At the rev-vdW-DF2 level, adsorbed Si2H6 on the Si-terminated (110) surface of Mo3Si at a preadsorbed Si coverage of 8.9 atoms nm⁻² (supercell area of 1.35 nm²) shows a max. Si-H bond length (adsorbate) of 1.50 Å and a r(Si–Si) within the adsorbate of 2.35 Å.